Computed values

| Crystal | Symmetry | Theory | Result |
|---|---|---|---|
| HfPd3 | Pm-3m | DFT (PBEsol) | density of states N(E) averaged over approximately E_F ± 0.4 eV 0.447 states/eV per atom; maximum phonon frequency at Γ (simulation cell) 217.2 1/cm |
| C6Mo5Zr | P4/mmm, tetragonal | HSE12 | density of states N(E) averaged over approximately E_F ± 0.4 eV 0.427 states/eV per atom |
| N6V5W | P-62m, hexagonal | SCAN+rVV10 | density of states N(E) averaged over approximately E_F ± 0.4 eV 0.228 states/eV per atom |
| Al3PtRh2 | P4/mmm, tetragonal | r2SCAN meta-GGA | density of states N(E) averaged over approximately E_F ± 0.4 eV 0.403 states/eV per atom; maximum phonon frequency at Γ (simulation cell) 361.6 1/cm |